First-principles data

Formula  Case  Functional  Remark  Computed intrinsic band gap of the host material [eV]
GaP (F-43m) with O on 6.25% of the P sites (1.5×10²¹ cm⁻³)  periodic array of neutral dopants, at the undoped r2SCAN lattice, no spin-orbit coupling  LAK on r²SCAN geometries  not checked against measurements  2.241
2H-phase MoTe₂ (P63/mmc) with 2.08% C-for-Te substitution (dopant concentration 5.4×10²⁰ cm⁻³)  periodically doped bulk layered solid, neutral dopants, cell held at the pristine r2SCAN+rVV10 size and shape, no spin-orbit interaction  TASK on r²SCAN+rVV10 geometries  not checked against measurements  1.085
MgZnO₂ (Pmc21) with 6.25% of the Zn sites occupied by Sb (1.3×10²¹ cm⁻³)  chemically ordered alloy, supercell of neutral dopants, lattice constants from undoped r2SCAN, m dopant site, SOC not included  HSE06 on r²SCAN geometries  not checked against measurements  3.844
3C polytype of SiC (F-43m) in which magnesium substitutes for 1.56% of the carbon atoms (7.6×10²⁰ dopants per cm³)  periodic impurity array (q = 0), undoped r2SCAN latt. params., site sym. 3m, w/o SOC  LAK on r²SCAN geometries  not checked against measurements  2.134